Mn2AlSi (I4mm) was studied in DFT (PBEsol), where its Debye temperature from elastic constants equals 616.2 K.